Calculated properties

[r²SCAN on rescaled PBEsol geometries] Co in P6₃/mmc, (0001) cleavage through a layer of substitutional Te on Co sites, Γ_Te = 4.78 nm⁻² (1 per 4 primitive 2D cells), cell charge q = 0, cleaved between atomic planes spaced by 1.98 Å (remark: not checked against measurements): change in the rigid work of separation per Te atom (from the pure crystal's) = -1.93 eV, peak traction (in rigid separation, estimated at PBEsol's peak opening) = 24.0 GPa, relative change in the peak traction (from the pure crystal's, estimated at PBEsol's peak opening) = -30.7 %
[r²SCAN+rVV10 on r²SCAN geometries] Si in Fd-3m, (111) cleavage through a layer of substitutional Te on Si sites, Γ_Te = 1.95 nm⁻² (1 per 4 primitive 2D cells), cell charge q = 0, cleaved between atomic planes spaced by 2.36 Å (remark: not checked against measurements): change in the rigid work of separation per Te atom (from the pure crystal's) = -2.63 eV, peak traction (in rigid separation, estimated at r2SCAN's peak opening) = 17.5 GPa, relative change in the peak traction (from the pure crystal's, estimated at r2SCAN's peak opening) = -23.0 %